| Formula | Space group | Case | Functional | Remark | Result |
|---|---|---|---|---|---|
| polar orthorhombic zirconia | - | Al interstitial defect (Al_i) | HSE06 | - | distance from the Al atom to its nearest neighbour, O (charge +3) 1.83 Å; distance from the Al atom to its nearest neighbour, O (charge +1) 1.79 Å; distance from the Al atom to its nearest neighbour, O (charge 0) 1.81 Å; distance from the Al atom to its nearest neighbour, O (charge -1) 1.83 Å |
| CH2CHCCH* → CHCHCCH* + H* on Cu(111) | - | - | harmonic transition-state theory on rev-vdW-DF2 | this method missed its lab check on barriers | log10 of the forward rate constant in s⁻¹ (200 °C) 0.7; log10 of the forward rate constant in s⁻¹ (300 °C) 2.8; log10 of the forward rate constant in s⁻¹ (400 °C) 4.3; log10 of the backward rate constant in s⁻¹ (300 °C, per site at unit coverages) 7.4; log10 of the reaction probability per collision from the gas (300 °C) -2.7 |
| gaseous SnCl3(NEtMe) | - | name: trichloro(ethylmethylamido)tin | ωB97M-V//ωB97X-D3(BJ) | the ion is at best metastable | change in the cation's energy on relaxing from the neutral's geometry -0.68 eV |
| Al(N(CH3)2)Cl2 fragment on the aluminum/Sc-terminated Al3Sc(111) surface | - | - | optB88-vdW//rev-vdW-DF2 | the same calculation in rev-vdW-DF2 missed its lab check on binding energies | harmonic free energy of adsorption at 10 Pa (200 °C) -0.69 eV; harmonic free energy of adsorption at 10 Pa (300 °C) -0.41 eV; harmonic free energy of adsorption at 10 Pa (400 °C) -0.13 eV |
| CrB-type SrGe | Cmcm | r2SCAN structure, axes c < a < b | r2SCAN | - | ballistic conductance per area (across the (001) plane) 0.241 ×10¹⁵ S/m²; ballistic conductance per area (across the (100) plane) 0.168 ×10¹⁵ S/m²; ballistic conductance per area (across the (010) plane) 0.0989 ×10¹⁵ S/m²; ballistic conductance per area (across the (110) plane) 0.165 ×10¹⁵ S/m²; ballistic conductance per area (across the (101) plane) 0.220 ×10¹⁵ S/m²; ballistic conductance per area (across the (011) plane) 0.229 ×10¹⁵ S/m² |
| cubic carbon | Fd-3m, #227 | cleavage along the (100) plane, fracture between adjacent planes of atoms initially 0.89 Å apart | r2SCAN | - | traction (at a rigid opening of 1.05 Å) 88.1 GPa; traction (at a rigid opening of 1.4 Å) 30.8 GPa; traction (at a rigid opening of 1.9 Å) 6.92 GPa; traction (at a rigid opening of 2.6 Å) 2.93 GPa; traction (at a rigid opening of 3.6 Å) 0.68 GPa |
| adsorbate-free W(110) | - | N atom (in C5H15N2Si; bonded to 2 C and Si) of reacted SiMe2(NMe2)2 (split into C5H15N2Si (on W) and CH3 (on W)), θ = 0.88 nm⁻² | r2SCAN on r2SCAN+rVV10 geometries | other products may be lower | Bader charge of N (ground state) -1.54 e; Bader charge of N (with the core hole, counting its charge) -1.31 e; adsorbate's gain of Bader electrons with the core hole (which overstates the charge transfer) 0.64 |
| SiClF adsorbed on Si/Ti-terminated Ti5Si3(0001) | - | - | RPBE//rev-vdW-DF2 | the same calculation in rev-vdW-DF2 missed its lab check; the program warned about an electronic state | formation energy (against HF(g), SiH4(g), HCl(g) and H2(g)) -2.74 eV |
| a-InGaZnO4 | - | Zn atom (bonded to 4 O; 3.75 Å from the defect) at an O vacancy holding one H (charge +1; as H on metal; the missing O was bonded to 1 In, 1 Ga and 1 Zn; nearest metals Ga at 1.7 Å, Zn at 2.1 Å, In at 2.3 Å, Zn at 2.8 Å and Zn at 3.0 Å) | r2SCAN | not checked against measurements; a learned potential made the glass; without the cell's charged background, about 0.2 eV higher per unit of positive charge; with the core hole its sign may differ | initial-state Zn 1s binding-energy shift (relative to its element's mean in the defect-free film) 0.30 eV; initial-state Zn 1s binding-energy shift (relative to the same atom without the defect) 0.08 eV |
| Hf0.5Zr0.5O2 in the polar orthorhombic Pca2_1 structure with Gd replacing 6.25% and Ti replacing 3.12% of the cations, charge-balanced by vacancies on 1.56% of the O sites | - | σ = 0, Zr15Hf14Gd2TiO63 SQS (one configuration), lowest path found for P reversal of 32 f.u., no constraint on the path | LDA | not checked against measurements | switching barrier 18.6 meV per formula unit |
| O_i in a-In-Ga-O (In:Ga = 1:5) | - | at a site where it rests at charge 0 as a peroxide ion, with O bonded to Ga at 1.89 Å, In at 2.19 Å, and O bonded to Ga at 1.92 Å, Ga at 1.99 Å, Fermi level at the conduction band minimum, against ½O2 | HISS | a learned potential made the glass; not checked against measurements, and a related check on crystals missed; a single hole may be bound too weakly; one site in one model; a lower form of another sort isn't counted | formation energy (charge -1) -0.24 eV |
| amorphous SiO2 with 4.1 OH per nm² | - | N atom (in a molecule with no bond to the surface; bonded to N and C; accepting an H bond from O) of intact adsorbed benzotriazole, coverage 0.69 per nm² | r2SCAN ΔSCF on r2SCAN+rVV10 geometries | its lab check passed, but had no case like this; one small patch, and a learned potential made the glass; the surface is metastable, as it has a lower form | core-level N 1s binding energy (from the vacuum level of the adsorbate-free surface, calibrated to one measured line) 405.48 eV |
| Bi-doped 3C-SiC (F-43m, 7.6×10²⁰ cm⁻³, 1.56% of Si sites substituted) | - | periodically repeated neutral dopants, lattice constants fixed at the undoped r2SCAN values, no SOC | HSE06 on r2SCAN geometries | not checked against measurements | band velocity relative to the undoped band's (corrected for the array's band folding, at the Fermi surface) 1; spectral weight kept by the unfolded band (at the Fermi surface) 99 %; share of the band on Bi (at the Fermi surface) 2.8 %; share of the band on the replaced atom before doping (at the Fermi surface) 1.1 % |
| reaction Ru(Me-amd)2* → Ru(Me-amd)* + Me-amd* on Ru(0001) | - | Me-amd: N,N'-dimethylacetamidinate | rev-vdW-DF2 | - | Ru-N distance in the transition state (breaking bond) 2.55 Å; magnitude of the transition state's imaginary frequency (rigid slab) 140 cm-1; net Bader charge on the adsorbate in the transition state -0.20 e; zero-point correction to the forward barrier -0.02 eV |
| a-Si3N4 with 4.3 NH2/nm² and 4.3 NH/nm² | - | reaction [C2H3O2]* + Ru(dmbd)(CO)3 → [C2H3O2]Ru(dmbd)(CO)2* + CO (Ru(dmbd)(CO)3 = tricarbonyl(2,3-dimethylbutadiene)ruthenium) at a full inhibitor layer of acetic acid (bound by AcOH + NH2* → C2H3O2* + NH3; 4.3 per nm²), 1.16 nm² of surface per supercell | rev-vdW-DF2//r2SCAN+rVV10 | not checked against measurements; a spectator ligand has slipped on or left its metal; its edge-sharing tetrahedra may be unusually reactive; one patch of a glass that a learned potential made; the slab has a lower form | reaction energy (from the separated reactants to the separated products) 1.39 eV |
| clean Si(100)-p(2×2) surface with asymmetric dimers | - | N atom (in N2, which has no bond to the surface; bonded to N; one of 2 alike) of reacted N2O (split into N2 (with no bond to the surface) and O (on Si)), θ = 0.85 nm⁻² | r2SCAN on r2SCAN+rVV10 geometries | other products may be lower; less sure, as electrons probably drifted into a level that the hole pulls down; a charge-transfer final state, so the main line may lie higher | Bader charge of N (with the core hole, counting its charge) -0.58 e; adsorbate's gain of Bader electrons with the core hole (which overstates the charge transfer) 0.69 |
| zircon-type hafnium silicate | - | H–P complex (H_i–P_Si), charge -2, C1 symmetry, atom: the defect's P, with 3 O and 1 Si as neighbours | r2SCAN | the structure may be metastable in r2SCAN | single-atom (Einstein) wavenumber (stiffest axis, with all other atoms held) 727 cm-1; single-atom (Einstein) wavenumber (middle axis, with all other atoms held) 586 cm-1; single-atom (Einstein) wavenumber (softest axis, with all other atoms held) 567 cm-1 |
| tetragonal (P42/nmc) ZrO2 with Ce on 6.25% of the cation sites | - | clamped to the polar phase's (111) plane at +3% biaxial strain, in its own lowest orientation, one quasi-random Zr30Ce2O64 cell | r2SCAN+rVV10 | the tetragonal cell is distorted, and is tetragonal only on average | density 5.983 g/cm³; effective polar phonon frequency 263 cm-1 |
| reaction Hf(HN(CH3)2)(N(CH3)2)2(NH)* → Hf(N(CH3)2)2(NH)* + HN(CH3)2* on Hf/N-terminated HfN(100) | - | - | harmonic transition-state theory on r2SCAN+rVV10//rev-vdW-DF2 | the same calculation in rev-vdW-DF2 missed its lab check on barriers; the program warned about an electronic state | log10 of the forward rate constant in s⁻¹ (200 °C) 0.6; log10 of the forward rate constant in s⁻¹ (300 °C) 2.7; log10 of the forward rate constant in s⁻¹ (400 °C) 4.2; log10 of the backward rate constant in s⁻¹ (300 °C, per site at unit coverages) 2.2 |
| aqueous [In(NO3)(H2O)5]²⁺ | - | octahedral, singlet, ligand bound by 1 O; ligand, in any protonation state: nitrate | B3LYP-D4/C-PCM with 12 explicit outer waters | - | mean bond length from In to the ligand's O 2.214 Å; mean bond length from In to water 2.203 Å; number of hydrogen bonds donated to the outer waters 10; number of hydrogen bonds accepted from the outer waters 2 |
| reactant complex of the gas-phase reaction CH3C(O)OH + SiCl(OSiH3)3 → HCl + Si(OSiH3)3(OC(O)(CH3)) | - | singlet; second reactant: a molecular model of a chloride; surface modeled: silica | PW6B95-D3(BJ)//ωB97X-D3(BJ) | not checked against measurements | enthalpy at 298 K relative to the separated reactants -36.2 kJ/mol |
| the reaction Mo(Cp)* + O* → Mo(cyclo[CCHCHCHCH])* + OH* on Mo(110) | - | - | rev-vdW-DF2 | this method missed its lab check; the barrier may be far too high, as the path may not begin at the reactant's lowest pose | activation barrier from the separately adsorbed reactants 1.55 eV |
| bare (110)-oriented surface of rutile-structured TiO2 | - | Cl atom (bonded to Ti of the surface) of the adsorbed product of the step MoO2Cl2 → MoO2Cl* + Cl*, θ = 0.87 nm⁻² | PBEsol ΔSCF on r2SCAN+rVV10 geometries | not checked against measurements; the product may have lower forms | core-level Cl 2p3/2 binding-energy shift (relative to Cl bonded to Mo in gaseous MoO2Cl2) -2.63 eV |
| gas-phase dissociative ionization e⁻ + InMe2(OMe) → InMe2 + OCH3⁺ (rearranged) + 2 e⁻ | - | - | r2SCAN-D4//ωB97X-D3(BJ) | not checked against measurements | thermochemical threshold energy at 0 K 10.59 eV |
| pristine TiN(100) | - | reaction Mo(MeCp)(CO)2(NO) → O* + C8H7MoNO2* (Mo(MeCp)(CO)2(NO) = dicarbonyl(methylcyclopentadienyl)(nitrosyl)molybdenum) at a full inhibitor layer of acetylacetone (enol) (bound by Hacac → C5H7O2* + ½ H2; 3.4 per nm²), 1.78 nm² of surface per supercell | optB88-vdW//r2SCAN+rVV10 | not checked against measurements; its electronic state is in doubt | activation barrier (from the adsorbed state) 1.86 eV |
| aqueous-phase reaction of NH3 with Si(OH)3-SiH3 (Si cluster model) that breaks the Si-Si bond | - | 3 additional explicit water molecules, 1 M etchant, associative mechanism | ωB97M-V/C-PCM//B3LYP-D4 | this method missed its lab check; the change with temperature is unreliable | log10 of the Eyring rate per bond in s⁻¹ (80 °C, 1 mol/L of etchant) -3.0 |
| gas-phase reaction [GaMe]2 → 2 GaMe | - | - | r2SCAN-D4//PBE0-D3(BJ) | - | dissociation enthalpy at 298 K 50.3 kJ/mol |
| NF3/C54-TiSi2(001) adsorption system with a bare substrate | - | intact molecule, surface coverage 0.64 nm^-2 | r2SCAN+rVV10 | the thin slab distorts; the surface is metastable, as it has a lower form; at best metastable, as a reacted form is lower in r2SCAN+rVV10 | deformation energy of the surface 0.02 eV; deformation energy of the adsorbate 0.00 eV; interaction energy of the deformed adsorbate and surface -0.59 eV; nonlocal dispersion term of the adsorption energy -0.19 eV; zero-point energy change on adsorption 0.01 eV; highest harmonic wavenumber of the adsorbate 888 cm-1 |
| CaTiO3 in its perovskite form | - | (111)-oriented film under -2% biaxial strain, space group P21/c, pseudocubic axes with a ≤ b ≤ c, single domain, 0 K, constant strain | r2SCAN+rVV10 with PBEsol's Born charges and ε∞ | this method missed its lab check; r2SCAN+rVV10 overestimates undoped CaTiO3's permittivity | permittivity between fields of ±1 MV/cm (normal to the film) 163; polarization induced by 1 MV/cm (normal to the film) 14.32 μC/cm²; energy density stored at 1 MV/cm (normal to the film) 6.45 J/cm³ |
| HCl attack on a GeCl(OH)2-OGeH3 cluster representing GeO2 with Ge–O bond rupture in aqueous medium | - | 3 extra explicit H2O, [preassociated etchant] = 1 M, associative mechanism | PBE0-D3(BJ)/SMD//B3LYP-D4 | this method missed its lab check | Gibbs energy barrier at 25 °C (largest rise from the reactants or any minimum reached first) 35.8 kJ/mol; log10 of the Eyring rate per bond in s⁻¹ (25 °C, 1 mol/L of preassociated etchant) 6.5 |
| fluorinated α-Al2O3(0001), with 15.3 F per nm² | - | ligand transfer F* + Ga(CH3)3 → CH3* + GaF(CH3)2, which hands CH3 to a top Al atom (originally bonded to 3 O and 3 F), 1.37 nm² cell | rev-vdW-DF2//r2SCAN+rVV10 | r2SCAN+rVV10 missed its lab check on barriers; other bonds change too | reverse barrier (from the adsorbed products) 0.53 eV; overall barrier (largest rise from any state to a later one, desorption included) 1.83 eV |
| zinc-blende GaSb | F-43m | interstitial As | DD-RSH-CAM | a lower state may be missing; this method missed its lab check | highest stable charge 1 e; lowest stable charge -1 e |